First-principles data

compound, system, functional, remark, "ε(+5/+4) − E_VBM, a-InGaZnO4 [eV]"
"near-interfacial V_O defect with one N atom added, a-SiO2 on a-InGaZnO4", "within non-crystalline InGaZnO4, 6.4 Å from interface no. 1", r2SCAN, one site in one model; the glass itself may hold the carrier; the defect moves or rebonds away from this site; includes a wider rearrangement of the stack; an unsure charge correction; the same calculation in HSE06 missed its lab check, 1.05